crystal  case  method  remark  Arrhenius activation energy for product desorption into the gas phase at 250 °C [eV]  lg(k<sub>des</sub>/s⁻¹) for gaseous product desorption, T = 250 °C
a-SiO<sub>2</sub> slab with 4.1 surface OH per nm²  reaction O-H* + Zr(NMe2)4 → O-Zr(NMe2)3* + HNMe2 (Zr(NMe2)4 = tetrakis(dimethylamido)zirconium) at a full inhibitor layer of (dimethylamino)trimethylsilane (bound by SiMe3(NMe2) + H* → SiC3H9* + C2H7N; 2.8 per nm²), less one molecule per cell,, cell footprint 1.45 nm², gas pressure set to 10 Pa  transition-state theory on optB88-vdW//r2SCAN+rVV10  not checked against measurements; one patch of a glass that a learned potential made; the slab has a lower form; with estimated vibrations  0.80  9.7
a-Al<sub>2</sub>O<sub>3</sub> slab with 7.2 surface OH per nm²  reaction O-H* + SiPh(OMe)3 → O-SiPh(OMe)2* + MeOH (SiPh(OMe)3 = trimethoxy(phenyl)silane), cell footprint 2.22 nm², gas pressure set to 10 Pa  transition-state theory on ωB97M-V//r2SCAN+rVV10  not checked against measurements; one patch of a glass that a learned potential made; the slab has a lower form; with estimated vibrations  0.65  10.3
a-HfO<sub>2</sub> slab with 6.7 surface OH per nm²  reaction C4H10O3P* + H2O → BuPO3H2 + OH* at a full inhibitor layer of butylphosphonic acid (bound by BuPO3H2 + OH* → PC4H10O3* + H2O; 3.3 per nm²), cell footprint 1.19 nm², gas pressure set to 10 Pa  transition-state theory on ωB97M-V//r2SCAN+rVV10  r2SCAN+rVV10 missed its lab check on layers' densities and losses; one patch of a glass that a learned potential made  2.34  -1.2
a-Si<sub>3</sub>N<sub>4</sub> slab terminated by NH<sub>2</sub> (4.3 nm⁻²) and NH (4.3 nm⁻²)  reaction N-H* + Ru(EtCp)2 → N-Ru(EtCp)* + EtCpH (Ru(EtCp)2 = bis(ethylcyclopentadienyl)ruthenium) at a full inhibitor layer of methanesulfonic acid (bound by MeSO3H + NH2* → CH3SO3* + NH3; 3.4 per nm²), less one molecule per cell,, cell footprint 1.16 nm², gas pressure set to 10 Pa  transition-state theory on optB88-vdW//r2SCAN+rVV10  not checked against measurements; its edge-sharing tetrahedra may be unusually reactive; one patch of a glass that a learned potential made; the separated products may be too high; the slab has a lower form; with estimated vibrations  1.17  7.1